{"formula": "SrZnSb₂", "sg": "Pnma, no. 62", "case": "r2SCAN-optimized geometry with lattice parameters b < c < a", "xc": "LAK + Boltzmann transport with a constant mean free path", "remark": "the same calculation in r2SCAN missed its lab check; without dispersion, so weakly bound layers or chains may lie too far apart; its Fermi surface is small, so slight doping could change this greatly", "ordinary weak-field Hall coefficient at 295 K (negative if electron-like) (field along a) [×10⁻¹⁰ m³/C]": 670, "ordinary weak-field Hall coefficient at 295 K (negative if electron-like) (field along b) [×10⁻¹⁰ m³/C]": 108, "ordinary weak-field Hall coefficient at 295 K (negative if electron-like) (field along c) [×10⁻¹⁰ m³/C]": 87.1, "ordinary weak-field Hall coefficient at 295 K (negative if electron-like) (averaged over directions) [×10⁻¹⁰ m³/C]": 288}
{"formula": "sodium thallide (NaTl)", "sg": "Cmcm, no. 63", "case": "structure relaxed with r2SCAN, axes chosen so that a > b > c", "xc": "PBEsol + Boltzmann transport with a constant mean free path", "remark": "the same calculation in r2SCAN missed its lab check; a component's sign depends on the scattering that is assumed; so anisotropic that a polycrystal's value can lie far from the mean", "ordinary weak-field Hall coefficient at 295 K (negative if electron-like) (field along a) [×10⁻¹⁰ m³/C]": 0.960, "ordinary weak-field Hall coefficient at 295 K (negative if electron-like) (field along b) [×10⁻¹⁰ m³/C]": -5.51, "ordinary weak-field Hall coefficient at 295 K (negative if electron-like) (field along c) [×10⁻¹⁰ m³/C]": 0.956, "ordinary weak-field Hall coefficient at 295 K (negative if electron-like) (averaged over directions) [×10⁻¹⁰ m³/C]": -1.20}
{"formula": "Li₂AuIn", "sg": "F4̄3m, no. 216", "case": "r2SCAN-relaxed structure", "xc": "PBEsol + Boltzmann transport with a constant relaxation time", "remark": "the same calculation in r2SCAN missed its lab check on Hall coefficients for a constant mean free path", "ordinary weak-field Hall coefficient at 295 K (negative if electron-like) [×10⁻¹⁰ m³/C]": 1.25}
{"formula": "naldrettite (Pd₂Sb)", "case": "DFT-r2SCAN optimised structure, a0 < c0 < b0", "xc": "r2SCAN with spin–orbit coupling + Boltzmann transport with a constant mean free path", "remark": "the same calculation in r2SCAN missed its lab check; a component's sign depends on the scattering that is assumed", "ordinary weak-field Hall coefficient at 295 K (negative if electron-like) (field along a) [×10⁻¹⁰ m³/C]": -11.9, "ordinary weak-field Hall coefficient at 295 K (negative if electron-like) (field along b) [×10⁻¹⁰ m³/C]": 5.59, "ordinary weak-field Hall coefficient at 295 K (negative if electron-like) (field along c) [×10⁻¹⁰ m³/C]": 0.910, "ordinary weak-field Hall coefficient at 295 K (negative if electron-like) (averaged over directions) [×10⁻¹⁰ m³/C]": -1.78}
{"formula": "MoPt₂", "sg": "Immm, no. 71", "case": "lattice parameters a < b < c", "xc": "PBEsol + Boltzmann transport with electron-phonon scattering", "remark": "the same calculation in r2SCAN missed its lab check on Hall coefficients for a constant mean free path; the lattice has imaginary phonons at 295 K in one or more functionals; so anisotropic that a polycrystal's value can lie far from the mean", "ordinary weak-field Hall coefficient at 295 K (negative if electron-like) (field along a) [×10⁻¹⁰ m³/C]": 3.17, "ordinary weak-field Hall coefficient at 295 K (negative if electron-like) (field along b) [×10⁻¹⁰ m³/C]": 2.05, "ordinary weak-field Hall coefficient at 295 K (negative if electron-like) (field along c) [×10⁻¹⁰ m³/C]": 3.55, "ordinary weak-field Hall coefficient at 295 K (negative if electron-like) (averaged over directions) [×10⁻¹⁰ m³/C]": 2.92, "phonon-limited Hall mobility at 295 K (from the means over directions) [cm²/(V s)]": 21}
{"formula": "Sc5Rh2In4", "sg": "Pbam", "case": "r2SCAN structure, axes c < a < b", "xc": "LAK + Boltzmann transport with a constant mean free path", "remark": "the same calculation in r2SCAN missed its lab check; a component's sign depends on the scattering that is assumed; so anisotropic that a polycrystal's value can lie far from the mean", "ordinary weak-field Hall coefficient at 295 K (negative if electron-like) (field along a) [×10⁻¹⁰ m³/C]": -0.057, "ordinary weak-field Hall coefficient at 295 K (negative if electron-like) (field along b) [×10⁻¹⁰ m³/C]": 0.480, "ordinary weak-field Hall coefficient at 295 K (negative if electron-like) (field along c) [×10⁻¹⁰ m³/C]": -5.39, "ordinary weak-field Hall coefficient at 295 K (negative if electron-like) (averaged over directions) [×10⁻¹⁰ m³/C]": -1.66}
{"formula": "LuAu₄", "sg": "I4/m, no. 87", "case": "r2SCAN-relaxed structure", "xc": "LAK + Boltzmann transport with a constant mean free path", "remark": "the same calculation in r2SCAN missed its lab check", "ordinary weak-field Hall coefficient at 295 K (negative if electron-like) (field along a) [×10⁻¹⁰ m³/C]": 3.66, "ordinary weak-field Hall coefficient at 295 K (negative if electron-like) (field along c) [×10⁻¹⁰ m³/C]": -0.519, "ordinary weak-field Hall coefficient at 295 K (negative if electron-like) (averaged over directions) [×10⁻¹⁰ m³/C]": 2.27}
{"formula": "Ir₃Ge₇", "sg": "Im3̄m, no. 229", "case": "r2SCAN-relaxed structure", "xc": "HSE06 + Boltzmann transport with a constant mean free path", "remark": "the same calculation in r2SCAN missed its lab check; its Fermi surface is small, so slight doping could change this greatly", "ordinary weak-field Hall coefficient at 295 K (negative if electron-like) [×10⁻¹⁰ m³/C]": 362}
{"formula": "NiAs-type CuSn", "sg": "P63/mmc", "case": "r2SCAN structure", "xc": "r2SCAN + Boltzmann transport with a constant relaxation time", "remark": "this method missed its lab check on Hall coefficients for a constant mean free path", "ordinary weak-field Hall coefficient at 295 K (negative if electron-like) (field along a) [×10⁻¹⁰ m³/C]": -0.273, "ordinary weak-field Hall coefficient at 295 K (negative if electron-like) (field along c) [×10⁻¹⁰ m³/C]": -0.627, "ordinary weak-field Hall coefficient at 295 K (negative if electron-like) (averaged over directions) [×10⁻¹⁰ m³/C]": -0.391}
{"formula": "LaIrGe₃", "sg": "I4mm, no. 107", "case": "r2SCAN-relaxed structure", "xc": "r2SCAN with spin–orbit coupling + Boltzmann transport with a constant mean free path", "remark": "the same calculation in r2SCAN missed its lab check", "ordinary weak-field Hall coefficient at 295 K (negative if electron-like) (field along a) [×10⁻¹⁰ m³/C]": 1.29, "ordinary weak-field Hall coefficient at 295 K (negative if electron-like) (field along c) [×10⁻¹⁰ m³/C]": 2.50, "ordinary weak-field Hall coefficient at 295 K (negative if electron-like) (averaged over directions) [×10⁻¹⁰ m³/C]": 1.69}
{"formula": "MgGa", "sg": "I41/a", "case": "r2SCAN structure", "xc": "r2SCAN + Boltzmann transport with a constant mean free path", "remark": "this method missed its lab check", "ordinary weak-field Hall coefficient at 295 K (negative if electron-like) (field along a) [×10⁻¹⁰ m³/C]": 1.50, "ordinary weak-field Hall coefficient at 295 K (negative if electron-like) (field along c) [×10⁻¹⁰ m³/C]": 3.00, "ordinary weak-field Hall coefficient at 295 K (negative if electron-like) (averaged over directions) [×10⁻¹⁰ m³/C]": 2.00}
{"formula": "Pd₂Tl", "sg": "Pnma, no. 62", "case": "after r2SCAN structural relaxation, unit cell with b < a < c", "xc": "LAK + Boltzmann transport with a constant relaxation time", "remark": "the same calculation in r2SCAN missed its lab check on Hall coefficients for a constant mean free path; so anisotropic that a polycrystal's value can lie far from the mean", "ordinary weak-field Hall coefficient at 295 K (negative if electron-like) (field along a) [×10⁻¹⁰ m³/C]": -0.221, "ordinary weak-field Hall coefficient at 295 K (negative if electron-like) (field along b) [×10⁻¹⁰ m³/C]": -2.22, "ordinary weak-field Hall coefficient at 295 K (negative if electron-like) (field along c) [×10⁻¹⁰ m³/C]": 2.46, "ordinary weak-field Hall coefficient at 295 K (negative if electron-like) (averaged over directions) [×10⁻¹⁰ m³/C]": 0.005}
{"formula": "θ-Ni2Si", "sg": "P63/mmc", "case": "r2SCAN structure", "xc": "HSE06 + Boltzmann transport with a constant relaxation time", "remark": "the same calculation in r2SCAN missed its lab check on Hall coefficients for a constant mean free path; the lattice has imaginary phonons at 295 K in one or more functionals", "ordinary weak-field Hall coefficient at 295 K (negative if electron-like) (field along a) [×10⁻¹⁰ m³/C]": 0.457, "ordinary weak-field Hall coefficient at 295 K (negative if electron-like) (field along c) [×10⁻¹⁰ m³/C]": 1.85, "ordinary weak-field Hall coefficient at 295 K (negative if electron-like) (averaged over directions) [×10⁻¹⁰ m³/C]": 0.923}
{"formula": "Y₃Ni₇B₂", "sg": "P6₃/mmc, no. 194", "case": "r2SCAN-relaxed structure", "xc": "r2SCAN with spin–orbit coupling + Boltzmann transport with a constant relaxation time", "remark": "the same calculation in r2SCAN missed its lab check on Hall coefficients for a constant mean free path", "ordinary weak-field Hall coefficient at 295 K (negative if electron-like) (field along a) [×10⁻¹⁰ m³/C]": -3.67, "ordinary weak-field Hall coefficient at 295 K (negative if electron-like) (field along c) [×10⁻¹⁰ m³/C]": -2.55, "ordinary weak-field Hall coefficient at 295 K (negative if electron-like) (averaged over directions) [×10⁻¹⁰ m³/C]": -3.29}
{"formula": "SrPtIn₄", "sg": "Cmcm, no. 63", "case": "DFT-r2SCAN optimised structure, a0 < c0 < b0", "xc": "r2SCAN with spin–orbit coupling + Boltzmann transport with a constant relaxation time", "remark": "the same calculation in r2SCAN missed its lab check on Hall coefficients for a constant mean free path; a component's sign depends on the scattering that is assumed", "ordinary weak-field Hall coefficient at 295 K (negative if electron-like) (field along a) [×10⁻¹⁰ m³/C]": 0.885, "ordinary weak-field Hall coefficient at 295 K (negative if electron-like) (field along b) [×10⁻¹⁰ m³/C]": -0.095, "ordinary weak-field Hall coefficient at 295 K (negative if electron-like) (field along c) [×10⁻¹⁰ m³/C]": 2.03, "ordinary weak-field Hall coefficient at 295 K (negative if electron-like) (averaged over directions) [×10⁻¹⁰ m³/C]": 0.941}
{"formula": "ditungsten boride (W₂B)", "sg": "I4/mcm, no. 140", "case": "r2SCAN-relaxed structure", "xc": "r2SCAN + Boltzmann transport with a constant relaxation time", "remark": "this method missed its lab check on Hall coefficients for a constant mean free path; the lattice has imaginary phonons at 295 K in one or more functionals", "ordinary weak-field Hall coefficient at 295 K (negative if electron-like) (field along a) [×10⁻¹⁰ m³/C]": -2.97, "ordinary weak-field Hall coefficient at 295 K (negative if electron-like) (field along c) [×10⁻¹⁰ m³/C]": -2.27, "ordinary weak-field Hall coefficient at 295 K (negative if electron-like) (averaged over directions) [×10⁻¹⁰ m³/C]": -2.74}
{"formula": "YIr₃B₂", "sg": "P6/mmm, no. 191", "case": "r2SCAN-relaxed structure", "xc": "LAK + Boltzmann transport with a constant relaxation time", "remark": "the same calculation in r2SCAN missed its lab check on Hall coefficients for a constant mean free path; so anisotropic that a polycrystal's value can lie far from the mean", "ordinary weak-field Hall coefficient at 295 K (negative if electron-like) (field along a) [×10⁻¹⁰ m³/C]": 3.07, "ordinary weak-field Hall coefficient at 295 K (negative if electron-like) (field along c) [×10⁻¹⁰ m³/C]": -5.19, "ordinary weak-field Hall coefficient at 295 K (negative if electron-like) (averaged over directions) [×10⁻¹⁰ m³/C]": 0.317}
{"formula": "platinum ditelluride (PtTe₂)", "sg": "P3̄m1, no. 164", "case": "r2SCAN-relaxed structure", "xc": "PBEsol + Boltzmann transport with a constant relaxation time", "remark": "the same calculation in r2SCAN missed its lab check on Hall coefficients for a constant mean free path; without dispersion, so weakly bound layers or chains may lie too far apart", "ordinary weak-field Hall coefficient at 295 K (negative if electron-like) (field along a) [×10⁻¹⁰ m³/C]": -6.60, "ordinary weak-field Hall coefficient at 295 K (negative if electron-like) (field along c) [×10⁻¹⁰ m³/C]": -6.88, "ordinary weak-field Hall coefficient at 295 K (negative if electron-like) (averaged over directions) [×10⁻¹⁰ m³/C]": -6.70}
{"formula": "Pd₅HgAs", "sg": "P4/mmm, no. 123", "case": "r2SCAN-relaxed structure", "xc": "r2SCAN with spin–orbit coupling + Boltzmann transport with a constant mean free path", "remark": "the same calculation in r2SCAN missed its lab check; a component's sign depends on the scattering that is assumed", "ordinary weak-field Hall coefficient at 295 K (negative if electron-like) (field along a) [×10⁻¹⁰ m³/C]": 1.83, "ordinary weak-field Hall coefficient at 295 K (negative if electron-like) (field along c) [×10⁻¹⁰ m³/C]": 0.996, "ordinary weak-field Hall coefficient at 295 K (negative if electron-like) (averaged over directions) [×10⁻¹⁰ m³/C]": 1.55}
{"formula": "HgCd2", "sg": "I4/mmm", "case": "r2SCAN structure", "xc": "r2SCAN with spin–orbit coupling + Boltzmann transport with a constant relaxation time", "remark": "the same calculation in r2SCAN missed its lab check on Hall coefficients for a constant mean free path; the mean Hall coefficient's sign depends on the scattering that is assumed", "ordinary weak-field Hall coefficient at 295 K (negative if electron-like) (field along a) [×10⁻¹⁰ m³/C]": -0.536, "ordinary weak-field Hall coefficient at 295 K (negative if electron-like) (field along c) [×10⁻¹⁰ m³/C]": -1.16, "ordinary weak-field Hall coefficient at 295 K (negative if electron-like) (averaged over directions) [×10⁻¹⁰ m³/C]": -0.745}
{"formula": "SrSn₄", "sg": "Cmcm, no. 63", "case": "DFT-r2SCAN optimised structure, a0 < c0 < b0", "xc": "HSE06 + Boltzmann transport with a constant mean free path", "remark": "the same calculation in r2SCAN missed its lab check", "ordinary weak-field Hall coefficient at 295 K (negative if electron-like) (field along a) [×10⁻¹⁰ m³/C]": 0.357, "ordinary weak-field Hall coefficient at 295 K (negative if electron-like) (field along b) [×10⁻¹⁰ m³/C]": 2.02, "ordinary weak-field Hall coefficient at 295 K (negative if electron-like) (field along c) [×10⁻¹⁰ m³/C]": -0.590, "ordinary weak-field Hall coefficient at 295 K (negative if electron-like) (averaged over directions) [×10⁻¹⁰ m³/C]": 0.597}
{"formula": "Rh₂Si", "sg": "Pnma, no. 62", "case": "after r2SCAN structural relaxation, unit cell with b < a < c", "xc": "r2SCAN + Boltzmann transport with a constant relaxation time", "remark": "this method missed its lab check on Hall coefficients for a constant mean free path", "ordinary weak-field Hall coefficient at 295 K (negative if electron-like) (field along a) [×10⁻¹⁰ m³/C]": 0.667, "ordinary weak-field Hall coefficient at 295 K (negative if electron-like) (field along b) [×10⁻¹⁰ m³/C]": -2.64, "ordinary weak-field Hall coefficient at 295 K (negative if electron-like) (field along c) [×10⁻¹⁰ m³/C]": -2.97, "ordinary weak-field Hall coefficient at 295 K (negative if electron-like) (averaged over directions) [×10⁻¹⁰ m³/C]": -1.65}
{"formula": "Ni3Si", "sg": "Pm-3m", "case": "r2SCAN structure", "xc": "LAK + Boltzmann transport with a constant relaxation time", "remark": "the same calculation in r2SCAN missed its lab check on Hall coefficients for a constant mean free path; the mean Hall coefficient's sign depends on the scattering that is assumed", "ordinary weak-field Hall coefficient at 295 K (negative if electron-like) [×10⁻¹⁰ m³/C]": -6.06}
{"formula": "Heusler Ni₂NbGa", "sg": "Fm3̄m, no. 225", "case": "r2SCAN-relaxed structure", "xc": "LAK + Boltzmann transport with a constant mean free path", "remark": "the same calculation in r2SCAN missed its lab check; the lattice has imaginary phonons at 295 K in one or more functionals", "ordinary weak-field Hall coefficient at 295 K (negative if electron-like) [×10⁻¹⁰ m³/C]": 3.04}
{"formula": "LaPdCd₂", "sg": "Cmcm, no. 63", "case": "DFT-r2SCAN optimised structure, a0 < c0 < b0", "xc": "LAK + Boltzmann transport with a constant relaxation time", "remark": "the same calculation in r2SCAN missed its lab check on Hall coefficients for a constant mean free path; a component's sign depends on the scattering that is assumed; so anisotropic that a polycrystal's value can lie far from the mean", "ordinary weak-field Hall coefficient at 295 K (negative if electron-like) (field along a) [×10⁻¹⁰ m³/C]": -1.33, "ordinary weak-field Hall coefficient at 295 K (negative if electron-like) (field along b) [×10⁻¹⁰ m³/C]": 2.94, "ordinary weak-field Hall coefficient at 295 K (negative if electron-like) (field along c) [×10⁻¹⁰ m³/C]": 2.96, "ordinary weak-field Hall coefficient at 295 K (negative if electron-like) (averaged over directions) [×10⁻¹⁰ m³/C]": 1.52}
{"formula": "TiRuSi", "sg": "Pnma, no. 62", "case": "after r2SCAN structural relaxation, unit cell with b < a < c", "xc": "r2SCAN + Boltzmann transport with a constant mean free path", "remark": "this method missed its lab check; the mean Hall coefficient's sign depends on the scattering that is assumed", "ordinary weak-field Hall coefficient at 295 K (negative if electron-like) (field along a) [×10⁻¹⁰ m³/C]": 7.55, "ordinary weak-field Hall coefficient at 295 K (negative if electron-like) (field along b) [×10⁻¹⁰ m³/C]": -18.6, "ordinary weak-field Hall coefficient at 295 K (negative if electron-like) (field along c) [×10⁻¹⁰ m³/C]": -22.3, "ordinary weak-field Hall coefficient at 295 K (negative if electron-like) (averaged over directions) [×10⁻¹⁰ m³/C]": -11.1}
{"formula": "YNiGe₃", "sg": "Cmmm, no. 65", "case": "DFT-r2SCAN optimised structure, a0 < c0 < b0", "xc": "r2SCAN with spin–orbit coupling + Boltzmann transport with a constant relaxation time", "remark": "the same calculation in r2SCAN missed its lab check on Hall coefficients for a constant mean free path; a component's sign depends on the scattering that is assumed; so anisotropic that a polycrystal's value can lie far from the mean", "ordinary weak-field Hall coefficient at 295 K (negative if electron-like) (field along a) [×10⁻¹⁰ m³/C]": 1.76, "ordinary weak-field Hall coefficient at 295 K (negative if electron-like) (field along b) [×10⁻¹⁰ m³/C]": 2.50, "ordinary weak-field Hall coefficient at 295 K (negative if electron-like) (field along c) [×10⁻¹⁰ m³/C]": 0.636, "ordinary weak-field Hall coefficient at 295 K (negative if electron-like) (averaged over directions) [×10⁻¹⁰ m³/C]": 1.63}
{"formula": "ScHCl", "sg": "R3̄m, no. 166", "case": "r2SCAN-relaxed structure", "xc": "LAK + Boltzmann transport with a constant relaxation time", "remark": "the same calculation in r2SCAN missed its lab check on Hall coefficients for a constant mean free path; without dispersion, so weakly bound layers or chains may lie too far apart; a component's sign depends on the scattering that is assumed; so anisotropic that a polycrystal's value can lie far from the mean; numerically unsure, as it hardly conducts in one direction", "ordinary weak-field Hall coefficient at 295 K (negative if electron-like) (field along a) [×10⁻¹⁰ m³/C]": -40.9, "ordinary weak-field Hall coefficient at 295 K (negative if electron-like) (field along c) [×10⁻¹⁰ m³/C]": 43.5, "ordinary weak-field Hall coefficient at 295 K (negative if electron-like) (averaged over directions) [×10⁻¹⁰ m³/C]": -12.8}
{"formula": "Hg", "sg": "Im-3m", "case": "r2SCAN structure", "xc": "HSE06 + Boltzmann transport with a constant relaxation time", "remark": "the same calculation in r2SCAN missed its lab check on Hall coefficients for a constant mean free path; the lattice has imaginary phonons at 295 K in one or more functionals", "ordinary weak-field Hall coefficient at 295 K (negative if electron-like) [×10⁻¹⁰ m³/C]": -4.88}
{"formula": "La₃V₂N₆", "sg": "I4/mmm, no. 139", "case": "r2SCAN-relaxed structure", "xc": "r2SCAN + Boltzmann transport with a constant mean free path", "remark": "this method missed its lab check; so anisotropic that a polycrystal's value can lie far from the mean", "ordinary weak-field Hall coefficient at 295 K (negative if electron-like) (field along a) [×10⁻¹⁰ m³/C]": -20.3, "ordinary weak-field Hall coefficient at 295 K (negative if electron-like) (field along c) [×10⁻¹⁰ m³/C]": -6.22, "ordinary weak-field Hall coefficient at 295 K (negative if electron-like) (averaged over directions) [×10⁻¹⁰ m³/C]": -15.6}
{"formula": "SrPdGe₃", "sg": "I4mm, no. 107", "case": "r2SCAN-relaxed structure", "xc": "PBEsol + Boltzmann transport with a constant relaxation time", "remark": "the same calculation in r2SCAN missed its lab check on Hall coefficients for a constant mean free path; a component's sign depends on the scattering that is assumed", "ordinary weak-field Hall coefficient at 295 K (negative if electron-like) (field along a) [×10⁻¹⁰ m³/C]": 1.67, "ordinary weak-field Hall coefficient at 295 K (negative if electron-like) (field along c) [×10⁻¹⁰ m³/C]": 3.60, "ordinary weak-field Hall coefficient at 295 K (negative if electron-like) (averaged over directions) [×10⁻¹⁰ m³/C]": 2.31}
{"formula": "TaRuTe₄", "sg": "Pmn2₁, no. 31", "case": "r2SCAN-relaxed structure, a < b < c", "xc": "PBEsol + Boltzmann transport with a constant relaxation time", "remark": "the same calculation in r2SCAN missed its lab check on Hall coefficients for a constant mean free path; without dispersion, so weakly bound layers or chains may lie too far apart; a component's sign depends on the scattering that is assumed; so anisotropic that a polycrystal's value can lie far from the mean", "ordinary weak-field Hall coefficient at 295 K (negative if electron-like) (field along a) [×10⁻¹⁰ m³/C]": 61.0, "ordinary weak-field Hall coefficient at 295 K (negative if electron-like) (field along b) [×10⁻¹⁰ m³/C]": 17.2, "ordinary weak-field Hall coefficient at 295 K (negative if electron-like) (field along c) [×10⁻¹⁰ m³/C]": 5.35, "ordinary weak-field Hall coefficient at 295 K (negative if electron-like) (averaged over directions) [×10⁻¹⁰ m³/C]": 27.8}